According to transition-state theory on r2SCAN+rVV10, the reaction O-H* + Ru(tmm)(CO)3 → O-Ru(CO)3(tmm·H)* (Ru(tmm)(CO)3 = tricarbonyl(trimethylenemethane)ruthenium) at a full inhibitor layer of octylphosphonic acid (bound by OctPO3H2 + OH* → PC8H18O3* + H2O; 0.7 per nm²) on model SiOCH: methylated a-SiO2, 2.8 Si-CH3 nm⁻², 1.4 OH nm⁻² (A = 1.45 nm², P = 10 Pa) (remark: not checked against measurements; one patch of a glass that a learned potential made; the product can fall back, so it assumes a further step that takes 1 s; the slab may have a lower form; with estimated vibrations) has a log10 of the net turnover frequency in s⁻¹ at 150 °C, neglecting competing reactions of -25.9, a log10 of the net turnover frequency in s⁻¹ at 250 °C, neglecting competing reactions of -23.6 and a log10 of the net turnover frequency in s⁻¹ at 350 °C, neglecting competing reactions of -22.0.
According to transition-state theory on optB88-vdW//r2SCAN+rVV10, the reaction O-H* + MoO2Br2 → O-MoO2Br* + HBr on OH- and NH-terminated β-Si3N4(0001) (6.0 OH/nm², 6.0 NH/nm²) (A = 1.50 nm², P = 10 Pa) (remark: r2SCAN+rVV10 missed its lab check on sticking probabilities; the slab has a lower form) has a log10 of the net turnover frequency in s⁻¹ at 150 °C, neglecting competing reactions of -1.6, a log10 of the net turnover frequency in s⁻¹ at 250 °C, neglecting competing reactions of -1.4, a log10 of the net turnover frequency in s⁻¹ at 350 °C, neglecting competing reactions of -1.3 and a log10 of the net turnover frequency in s⁻¹ at 450 °C, neglecting competing reactions of -1.1.
At the transition-state theory on r2SCAN+rVV10 level, the reaction CoCp(CO)2 → Co(C5H5)(CO)* + CO* (CoCp(CO)2 = dicarbonyl(cyclopentadienyl)cobalt) at a full inhibitor layer of bis(dimethylamino)dimethylsilane (bound by SiMe2(NMe2)2 → SiC6H17N2* + ½ H2; 1.9 per nm²), less one molecule per cell, on bare ruthenium(0001) (A = 1.57 nm², P = 10 Pa) (remark: not checked against measurements; from a constrained structure, not a true saddle; the product can fall back, so it assumes a further step that takes 1 s; with estimated vibrations) shows a log10 of the net turnover frequency in s⁻¹ at 150 °C, neglecting competing reactions of 4.0, a log10 of the net turnover frequency in s⁻¹ at 250 °C, neglecting competing reactions of 3.5 and a log10 of the net turnover frequency in s⁻¹ at 350 °C, neglecting competing reactions of 3.0.